{"compound": "monoclinic ZnGaInO4", "space_group": "No. 10", "system": "F interstitial defect paired with an Al-for-Ga substitution, Ga/Zn row ordering, q = -1", "method": "r²SCAN", "Bader effective charge of an individual In atom at a distance of 3.2 Å from the defect center [e]": 1.93, "average Bader charge of 2 Zn atoms 3.2 Å from the defect center [e]": 1.34, "Bader effective charge of an individual Ga atom at a distance of 3.9 Å from the defect center [e]": 1.92, "Bader effective charge of an individual O atom at a distance of 4.3 Å from the defect center [e]": -1.31}
{"compound": "bixbyite In2O3", "space_group": "No. 206", "system": "Y-for-In substitution, charge 0, on the In site with 6 O at 2.13 to 2.23 Å, atom: In with 6 O at 2.13 to 2.23 Å, 5.1 Å from the defect", "method": "r²SCAN", "net Bader charge on In in the ground state [e]": 1.93, "defect-induced change in the Bader charge on indium [e]": 0.00}